Computed values

- bare bixbyite In2O3(111), F atom (bonded to 2 In of the surface) of reacted F2 (split into 2 × F (on In)), coverage 0.56 per nm²: r2SCAN+rVV10 (remark: other products may be lower) shortest F–In bond length to the surface 2.12 angstrom, largest F(adsorbate)–In(surface) bond distance 2.38 angstrom, z − z(top heavy atom of the adsorbate-free surface) 0.3 angstrom